r²SCAN run on hydrogen at a Σ3 (112)[1-10] symmetrical tilt grain boundary in face-centered cubic rhodium, interstitial solute, 1.41×10¹⁴ atoms/cm² finished: shortest hydrogen-rhodium distance = 1.82 Å, net Bader charge of the H solute atom = -0.12 e, segregation-induced normal expansion of the grain boundary, relative to the undecorated boundary = 0.03 Å